Crystal & Space group & System & Functional & Remark & Result \\
\hline
cubic barium titanate & Pm$\bar{3}$m & -2.4% biaxial (001) strain at constant perpendicular cell length & PET-MAD-S 1.6 (machine-learned potential) & - & lowest zone-center optical phonon frequency (negative if imaginary) -184.7 1/cm \\
Cd2Zn6S6TeSe & Pm & +2% biaxial strain in the (100) plane & PBEsol & - & atomic volume 23 A^3/atom \\
magnesium germanium nitride & R3m & +0.75% biaxial strain parallel to (0001) & PET-OMat-S (machine-learned potential) & - & E(ε) − E(0) 1.236 meV atom⁻¹; average in-plane stress (tensile positive) 2.178 GPa \\
sodium lithium niobium oxide NaLiNb$_{2}$O$_{6}$ & R3 & -2.4% biaxial strain parallel to (0001) & GLLB-SC & doubtful & average electron effective mass 1.53 m_0 \\
scandium indium gallium selenide Sc$_{2}$InGaSe$_{6}$ & R3 & -2% biaxial strain parallel to (0001) & PBEsol & - & E(ε) − E(0) 6.658 meV atom⁻¹; average in-plane stress (tensile positive) -2.220 GPa \\
Ta-W compound TaW$_{4}$ & C2/m & +2.4% biaxial strain parallel to (001) & PET-OMat-S (machine-learned potential) & - & E(ε) − E(0) 24.27 meV atom⁻¹; average in-plane stress (tensile positive) 9.885 GPa \\
molybdenum rhenium sulfide MoReS$_{6}$ & P4/m & - & PBE & doubtful: it includes the strain energy of another functional's geometry & heat of formation -0.2 eV atom⁻¹ \\
W-Pt-Ni compound W$_{2}$PtNi & Pmmm & +0.5% biaxial strain parallel to (001) & EAM (force field) & - & lowest zone-center optical phonon frequency (negative if imaginary) 29.63 1/cm \\
Ga$_{6}$AsSb$_{5}$ & Cm & - & rSCAN & doubtful: it includes the strain energy of another functional's geometry & heat of formation -0.3 eV atom⁻¹ \\
In$_{3}$B$_{5}$N$_{8}$ & Pmm2 & - & rev-vdW-DF2 & - & heat of formation -0.2 eV atom⁻¹ \\
tin germanide SnGe$_{3}$ & P3m1 & +0.8% biaxial strain parallel to (0001) & PBEsol & - & strain perpendicular to the (0001) plane -0.290 % \\
GeBiGa3Te7 & P3m1 & - & LAK & doubtful: it includes the strain energy of another functional's geometry & heat of formation -0.1 eV atom⁻¹ \\